{"compound": "In4P2AsSb", "space_group": "Pm, No. 6", "system": "Vac_P^{×} (site 4 of 4), 32-atom supercell", "method": "AM05", "remark": "doubtful", "total spin moment ms of the cell [μ_B]": 0.456, "largest atomic spin magnetic moment [μ_B]": 0.095}
{"compound": "BaCeN2", "space_group": "P63/mmc, No. 194", "system": "Vac_Ce^{×}, 32-atom supercell", "method": "DFT-PBEsol", "remark": "doubtful: the moment doesn't fit the electron count, so bands are partly filled on this k-mesh", "total spin moment ms of the cell [μ_B]": 3.777, "largest atomic spin magnetic moment [μ_B]": 0.385}
{"compound": "CaRuO4", "space_group": "I41/amd, No. 141", "system": "Mg_Ca, 1-in-6 replacement", "method": "r²SCAN+rVV10", "total spin moment ms of the cell [μ_B]": 0.000, "largest atomic spin magnetic moment [μ_B]": 0.892}
{"compound": "TaNbV2O10", "space_group": "P1", "system": "neutral O vacancy (site 1 of 10), 28-atom cell", "method": "DFT-PBEsol", "remark": "doubtful: it relaxed to a cell whose proportions differ from the given one's by over 8%", "total spin moment ms of the cell [μ_B]": 2, "largest atomic spin magnetic moment [μ_B]": 0.700}
{"compound": "CaNi2P2O8", "space_group": "R-3, No. 148", "system": "Vac_O^{×} (1-fold site), 52-atom supercell", "method": "r²SCAN+rVV10", "total spin moment ms of the cell [μ_B]": 0.000, "largest atomic spin magnetic moment [μ_B]": 1.703}
{"compound": "Ta2Nb4VN7", "space_group": "P-6m2, No. 187", "system": "Hf_Ta, 16.7% Hf doping", "method": "PBEsol+U", "remark": "doubtful", "total spin moment ms of the cell [μ_B]": 0.052, "largest atomic spin magnetic moment [μ_B]": 0.008}
{"compound": "RbLiPdF6", "space_group": "P312, No. 149", "system": "H_i^{×}, 27-atom supercell", "method": "PBEsol+SOC", "total spin moment ms of the cell [μ_B]": 0.995, "largest atomic spin magnetic moment [μ_B]": 0.640, "max. abs. orbital moment on a single atom [μ_B]": 0.118}
{"compound": "GaAl3P4", "space_group": "Amm2, No. 38", "system": "Vac_P^{×} (next to 4 Al), 32-atom supercell", "method": "vdW-DF", "total spin moment ms of the cell [μ_B]": 0.999, "largest atomic spin magnetic moment [μ_B]": 0.243}
{"compound": "AlVO4", "space_group": "F-43m, No. 216", "system": "Ti_V, 25% Ti doping", "method": "rVV10+U", "remark": "doubtful", "total spin moment ms of the cell [μ_B]": 0.002, "largest atomic spin magnetic moment [μ_B]": 0.000}
{"compound": "Cd2P2O7", "space_group": "P-1, No. 2", "system": "Vac_P^{×} (site 1 of 2), 44-atom supercell", "method": "N12", "total spin moment ms of the cell [μ_B]": 1.002, "largest atomic spin magnetic moment [μ_B]": 0.360}
{"compound": "inverse spinel NiGa2O4", "space_group": "Imma, No. 74", "system": "P_O (next to 3 Ga and 1 Ni), 1-in-16 replacement", "method": "DFT-PBEsol", "remark": "not the ground state", "total spin moment ms of the cell [μ_B]": 7, "largest atomic spin magnetic moment [μ_B]": 1.566}
{"compound": "W2SeTe3", "space_group": "P-3m1, No. 164", "system": "As_Se, 1-in-8 replacement", "method": "rVV10", "remark": "doubtful: the moment doesn't fit the electron count, so bands are partly filled on this k-mesh", "total spin moment ms of the cell [μ_B]": 0.775, "largest atomic spin magnetic moment [μ_B]": 0.106}